formula & space group & functional & bulk modulus [GPa] \\
\hline
MgZr2Fe2 & P4/mbm & r2SCAN meta-GGA & 92 \\